Computed values

half-Heusler HfPtSn; hybrid DFT (HSE06); assured DOS mass m$_d$* for holes from HSE06: 1.33 mₑ
Ba1 In3 Sn2 (#164); r²SCAN+rVV10; computed energy gap: 0.00 eV